First-principles data

At the r²SCAN+rVV10 level, initially bare tetragonal SrTiO3(001), TiO2-ended, after adsorbing 5.0 HBr per nm² (1.21 nm² cell) (remark: a rebuilt layer, which a real surface needn't reach) shows an average Bader atomic charge before the modification, for lifted surface O bonded to 2 of the added H of -1.25 e, a mean Bader charge after the modification, lifted surface O bonded to 2 H of the added atoms of -1.23 e, an initial mean length of the O–Ti back bonds that survive modification, for surface O that ends up lifted and bonded to 2 added H of 1.860 Å and an average length of the intact O–Ti back bonds after surface modification (lifted surface O bonded to 2 added H) of 2.121 Å.
At the optB88-vdW level, Sb2Te3 [R-3m] (tetradymite structure, in shear on (0001) along [1-100], other stresses relaxed) shows a shear stress based on instantaneous area at a shear strain γ of 7% of 0.52 GPa.
According to r²SCAN, an additional H atom in a-W64B20N16 (in one cell, at the most stable site, with nearby atoms W 1.85, W 1.88, B 2.26 Å away) (remark: a learned potential made the glass) has an AIM charge of H of -0.40 e, an approximate volume change per added H atom of 1.1 Å3 and a largest displacement magnitude among host atoms (on B) of 0.16 Å.
According to r²SCAN on HSE06 geometries, the Y_Al-Va_O complex in alpha-Al2O3 (charge -1, spin 1/2, about C1 symmetry, nucleus: O with 4 Al at 1.83 to 1.98 Å, 3.15 Å from the atom with the most spin) has a ¹⁷O CQ of 1.97 MHz and an atomic spin population (Voronoi partitioning) of 0.035 electrons.